Calculated properties

Q: What does CCSD(T)//ωB97X-D3(BJ) give for the gas-phase dissociation 4-NCC6H4NH2 → C7H4N (SMILES N#Cc1cc[c]cc1) + NH2 (parent molecule: 4-aminobenzonitrile) (remark: not checked against measurements)?
A: The BDE(0 K) is 4.50 eV.

Task: estimate the CCSD(T)//ωB97X-D3(BJ) result for the gas-phase dissociation SiH3Cl → SiH3 + Cl (remark: not checked against measurements).
Answer: BDE(0 K) 4.60 eV

Q: What does ωB97M-V//ωB97X-D3(BJ) give for the gas-phase dissociation CF2=CFCH=CH2 → CH2CHCCF2 + F (parent molecule: 1,1,2-trifluoro-1,3-butadiene) (remark: not checked against measurements)?
A: The BDE(0 K) is 4.84 eV.

Task: estimate the PBE0-D3(BJ)//ωB97X-D3(BJ) result for the unimolecular decomposition of ScCl₂(g) to ScCl(g) and Cl(g) (remark: not checked against measurements; a ground state's spin is unsure).
Answer: BDE(0 K) 4.97 eV

Task: estimate the ωB97M-V//ωB97X-D3(BJ) result for cleavage of the AlCl₂–SiH₃O bond in gas-phase AlCl₂(OSiH₃) (remark: not checked against measurements).
Answer: BDE(0 K) 5.71 eV

Task: estimate the ωB97M-V//ωB97X-D3(BJ) result for the gas-phase dissociation EtCOOH → C2H5 + HOCO (parent molecule: propionic acid) (remark: not checked against measurements).
Answer: BDE(0 K) 4.04 eV

Task: estimate the PBE0-D3(BJ)//ωB97X-D3(BJ) result for the gas-phase dissociation Ir(hfac) → Ir + hfac (hfac: hexafluoroacetylacetonato) (remark: not checked against measurements; includes a large, rough spin-orbit shift).
Answer: BDE(0 K) 3.44 eV

Q: What does B2GP-PLYP-D3(BJ)//ωB97X-D3(BJ) give for the gas-phase dissociation GaMe3(AsH3) → GaMe2(AsH3) + CH3 (remark: not checked against measurements)?
A: The BDE(0 K) is 3.22 eV.

Task: estimate the r2SCAN-D4//ωB97X-D3(BJ) result for the gas-phase dissociation PH2Et → PHEt + H (remark: not checked against measurements).
Answer: BDE(0 K) 3.31 eV

Q: What does PBE0-D3(BJ)//ωB97X-D3(BJ) give for cleavage of the Rh(PF₃)–CO bond in gas-phase Rh(CO)(PF₃) (remark: not checked against measurements)?
A: The BDE(0 K) is 1.64 eV.

Task: estimate the CCSD(T)//ωB97X-D3(BJ) result for the gas-phase dissociation SiF2(SMe) → SiF2 + SMe (remark: not checked against measurements).
Answer: BDE(0 K) 1.60 eV

Task: estimate the ωB97M-V//ωB97X-D3(BJ) result for cleavage of the SiF₃–SiH₃ bond in gas-phase Si(SiH₃)F₃ (remark: not checked against measurements).
Answer: BDE(0 K) 3.60 eV

Q: What does ωB97M-V//ωB97X-D3(BJ) give for the unimolecular decomposition of SbHF₂(g) to SbHF(g) and F(g) (remark: not checked against measurements)?
A: The BDE(0 K) is 4.61 eV.

Q: What does r2SCAN-D4//ωB97X-D3(BJ) give for the gas-phase dissociation AlMe(OtBu) → AlMe + OtBu (remark: not checked against measurements)?
A: The BDE(0 K) is 3.58 eV.

Task: estimate the PBE0-D3(BJ)//ωB97X-D3(BJ) result for the unimolecular decomposition of SiFClBr(g) to SiFBr(g) and Cl(g) (remark: not checked against measurements).
Answer: BDE(0 K) 2.93 eV

Q: What does CCSD(T)//ωB97X-D3(BJ) give for the gas-phase dissociation BBr2(SH) → BBr(SH) + Br (remark: not checked against measurements)?
A: The BDE(0 K) is 4.18 eV.